Computed values

P41212 SiO2(101) on P4/mmm TiAl(101) was studied in r2SCAN+rVV10 (remark: this method missed its lab check), where its static permittivity of the film's bulk crystal along the normal equals 4.01 and its electronic permittivity of the film's bulk crystal along the normal equals 2.25. Within r2SCAN+rVV10 with HSE06 band edges, P63mc InN(10-10) on P63mc GaN(11-20) (remark: this method missed its lab check) is found to have a valence offset (film less substrate) of 0.65 eV and a conduction offset (film less substrate) of -1.86 eV. Experiment gives InN on GaN a Schottky barrier for electrons of 1.25 eV (300 to 400 K, InN/GaN heterojunction, nearly temperature independent, current-voltage). Experiment gives the interface of GaN with InN (wurtzite) a valence band offset of 1.05 eV (InN's edge is the higher, X-ray photoemission). the Xe(111)/YOF(0001) heterointerface was studied in r2SCAN+rVV10 with HSE06 band edges, where its valence offset (film less substrate) equals -0.49 eV and its conduction offset (film less substrate) equals -0.18 eV. Within r2SCAN+rVV10, Fm-3m LuS(100) on P63/mmc GaSe(0001) is found to have a shortest distance across of 2.87 Å and an interface dipole of -1.74 eV.